[PBEsol ΔSCF on r2SCAN+rVV10 geometries] bare a-InGaZnO₄, Hf atom (bonded to 3 N and 5 C, and to O of the surface) of intact adsorbed HfCp(NMe2)3, at a coverage of 0.86/nm² (remark: its lab check passed, but had no case like this; one small patch, and a learned potential made the glass; its calibration, in a metal, may not carry over; less sure for a transition metal in a compound): Hf 4f7/2 core-electron binding energy (CEBE) from the adsorbate-free substrate's vacuum level on a scale anchored to one measured line = 21.46 eV